binary-encounter-Bethe (BEB) theory on G0W0 levels//ωB97X-D3(BJ) gives gaseous AgF2 (name: silver difluoride) (remark: not checked against measurements) a total electron-impact ionization cross section at 15 eV of 0.330 Å², a total electron-impact ionization cross section at 20 eV of 1.68 Å², a total electron-impact ionization cross section at 30 eV of 3.94 Å², a total electron-impact ionization cross section at 50 eV of 6.22 Å², a total electron-impact ionization cross section at 70 eV of 7.10 Å² and a total electron-impact ionization cross section at 100 eV of 7.50 Å².